First-principles data

Formula	Symmetry	Case	Method	Remark	Result
gas-phase TS connecting the reactants HF and SiH(OSiH₃)₃ with the products H₂ and SiF(OSiH₃)₃	-	singlet path; second reactant: a molecular model of a hydride; surface modeled: silica	ωB97X-D3(BJ)	-	length of the forming Si–F bond 2.03 Å; Mayer bond order of the forming Si-F bond 0.46
the gas-phase dissociation RuH(CO) → Ru(CO) + H	-	-	CCSD(T)//ωB97X-D3(BJ)	not checked against measurements	D_0 2.87 eV
a (001) superlattice of rutile TiO2 and ZrO2	-	2 and 1 cation planes in turn, stress-free, space group Cmcm, the ideal rutile cell's axes a ≤ b, single domain at 0 K and fixed strain	LDA	the same calculation in r2SCAN+rVV10 missed its lab check; the rutile cell can't hold a distortion that may lower it; undoped rutile TiO2 comes out much too soft	dielectric constant perpendicular to the layers from a finite difference between ±1 MV/cm 99.6; dielectric polarisation induced along the layer normal by a 1 MV cm⁻¹ field 8.73 μC/cm2; dielectric energy density under a field of 1 MV/cm applied normal to the layers 4.33 J/cm³
amorphous In-Ga-Zn oxide (In:Ga:Zn = 3:2:1)	-	O atom (bonded to 3 In and 1 Zn; 3.00 Å from the defect) at an O vacancy holding one H (charge +1; as H on metal; the missing O was bonded to 2 In and 2 Ga; nearest metals In at 2.0 Å, Ga at 2.3 Å, In at 2.3 Å, Ga at 2.4 Å and In at 2.9 Å)	HSE06 on r2SCAN geometries	such values missed their lab check; a learned potential made the glass	nuclear quadrupole coupling constant C_Q of ¹⁷O -2.82 MHz
amorphous SiO₂ surface bearing 4.1 Si-CH₃ groups per square nanometer	-	etch step (*O)3Si(CH3) + HF(g) + HF(g) → (*O)2SiF(CH3) + *OH + HF(g) (HF breaking the Si-O back bond, with a second HF as the proton's relay), at the Si that starts bonded to O at 1.62, O at 1.64, O at 1.67 and C at 1.85 Å, whose 1.62 Å bond breaks, 1.45 nm² cell	transition-state theory on HSE06-D3(BJ)//r2SCAN+rVV10 with a ωB97M-V cluster correction	r2SCAN+rVV10 missed its lab check on barriers; may include the release of crowding strain; one patch of a glass that a learned potential made; one site of one small amorphous model	common logarithm of the rate coefficient in s⁻¹ for crossing the barrier from the adsorbed state at 25 °C -2.4; common logarithm of the rate coefficient in s⁻¹ for crossing the barrier from the adsorbed state at 250 °C 3.2; common logarithm of the rate coefficient in s⁻¹ for crossing the barrier from the adsorbed state at 600 °C 6.2
β-Ga₂O₃	-	H in an interstitial position complexed with a Ga vacancy, in its lowest form at each charge	DD-r2SCAN	the supercell may bias an open shell's anisotropy; not checked against measurements	P_min (q = -1, EF at VBM), lowest principal value of the elastic dipole tensor Pij (P > 0 for expansion) -11.7 eV; elastic dipole tensor, middle principal component, q = -1, EF at VBM, positive if the defect expands the lattice -4.1 eV; maximum eigenvalue of the elastic dipole tensor Pij for q = -1 and EF = E_VBM (positive = expansive) 4.7 eV
non-crystalline SiC hydrogenated to 42 at.% H (cell formula Si₄₀C₄₄H₆₀)	-	one NH3 molecule, at one cell's bottleneck, centred 1.63 Å from the nearest atom of the undisturbed glass, closest contact H to H 1.65 Å	r2SCAN+rVV10	the glass is a bond-switching model; a lower path may be missing	hop length 3.8 Å; max net atomic shift over the hop (glass atoms only) 2.2 Å; ETS − E(shallower site) for that single hop at coarser settings 0.27 eV; single-hop migration barrier from the deeper site (coarser settings) 1.14 eV
4H-SiC(0001), with one OH on each top Si atom	-	gain peak (mostly the symmetric C-H stretch of CH3 bonded to Si) in the infrared difference spectrum (after less before, reacting groups only, field normal to the surface, 20 cm-1 line width) of the step O-H* + SiMe3(NMe2) → O-SiMe3* + HNMe2, 1.0 nm² cell	r2SCAN+rVV10	not checked against measurements; an idealized termination; the product may have lower forms	increase in IIR per cell, reported as one line of the same peak amplitude 9.7 km/mol
HMe-amd adsorbed on Ni(111)	-	HMe-amd: N,N'-dimethylacetamidine	detailed balance with unit sticking on rev-vdW-DF2	this method missed its lab check on binding energies	log10(kd/s⁻¹) for desorption at 200 °C 3.2; log10(kd/s⁻¹) for desorption at 300 °C 6.1; log10(kd/s⁻¹) for desorption at 400 °C 8.1
CdPd₃O₄	Pm3̄n	r2SCAN structure	r2SCAN+SOC + Boltzmann transport with a constant mean free path	the same calculation in r2SCAN missed its lab check; it has a gap, or nearly one, in some functional, so may be no metal; the mean Hall coefficient's sign depends on the scattering that is assumed	295 K Hall concentration (unsigned, from the mean Hall coefficient) 0.354 ×10²² cm⁻³; Hall mobility per nm of mean free path at 295 K 1.38 cm² V⁻¹ s⁻¹
•Si≡C3 defect near the Al₂O₃/4H-SiC(0001) interface	-	0.9 Å into the 4H-SiC from interface 1, the Si face, (0001), of 4H-SiC against Al2O3, total charge 0, reaction: Si• + H2 → Si-H + H	r²SCAN	one path at one site in one model; the end was held apart, and is no minimum; the H2 is bound to the site; the same calculation in HSE06 missed its lab check	energy of reaction (final minus initial state) 0.23 eV
clean (0001) surface of ruthenium	-	C atom (in C8H20N2Si; bonded to N and 3 C; C-N 1.48 Å, C-C 1.53 Å) of reacted SiH2(NHtBu)2 (split into C8H21N2Si (on Ru) and H (on Ru)), coverage 0.63 per nm²	PBEsol ΔSCF on r2SCAN+rVV10 geometries	its lab check passed, but had no case like this; other products may be lower; a charge-transfer final state, so the main line may lie higher	binding energy of the C 1s photoemission line (zero at the Fermi level, calibrated using one measured line) 286.03 eV